| crystal | space group | functional | theoretical density [g/cm^3] | signed distance to the hull of all other phases (positive above) [meV per atom] | cohesion energy [eV atom⁻¹] | density of states at the Fermi level [per eV per atom] |
|---|---|---|---|---|---|---|
| FeNi3Si8 | Pm-3m | r2SCAN meta-GGA | 4.95 | -30 | 5.03 | 0.17 |